Calculated properties

Ni₄GaGeAl₂ [P4/mmm], superlattice, 1/1 stacking / DFT (PBE) / density of states within about 0.4 eV of the Fermi level 0.392 states/eV per atom
Pt₃PdSi₂Ge₂ [Pm], superlattice, 1/1 stacking / DFT (PBEsol) / density of states within about 0.4 eV of the Fermi level 0.260 states/eV per atom